First-principles data

At the r2SCAN on HSE06 geometries level, the Sc_Al-V_N associate in wurtzite aluminum nitride (charge -2, spin 1/2, about C1 symmetry, nucleus: Al with 4 N at 1.86 to 1.90 Å, 5.27 Å from the atom with the most spin) shows a quadrupole coupling constant CQ(²⁷Al) of -2.65 MHz and a local spin population from Voronoi analysis of 0.011 electrons.